Computed values

K2CaTa2O7 (No. 139) by GGA-PBEsol (remark: doubtful) -> hole mass (harmonic mean over directions) 1.925 m_e
KSbSe2 (C2/c) by GGA-PBEsol -> hole mass (harmonic mean over directions) 1.205 m_e, shear modulus (Hill average) 7.93 GPa, Young's modulus (Hill average) 20.35 GPa, Poisson's ratio (Hill average) 0.283, longitudinal speed of sound in a polycrystal 2.518 km/s
Ba4Cu2AsP (No. 10) by r²SCAN (remark: doubtful: two programs disagree under PBEsol) -> hole mass (harmonic mean over directions) 1.879 m_e
Cu2SiS3 (No. 44) by HISS (remark: doubtful) -> hole mass (harmonic mean over directions) 1.011 m_e
In2GaBP3Sb (No. 38) by r2SCAN+SOC -> hole mass (harmonic mean over directions) 0.158 m_e, energy of mixing from In3BP3Sb and Ga3BP3Sb in the Amm2 structure 33.48 meV/atom
Rb2K3NaF6 (C2) by DFT-LDA (remark: doubtful) -> hole mass (harmonic mean over directions) 3.789 m_e
In2ZnSnN4 (No. 6) by TASK (remark: doubtful: the gap is so narrow that the bands may be inverted) -> hole mass (harmonic mean over directions) 0.153 m_e
Li2InBS4 (No. 82) by r²SCAN (remark: doubtful) -> hole mass (harmonic mean over directions) 0.730 m_e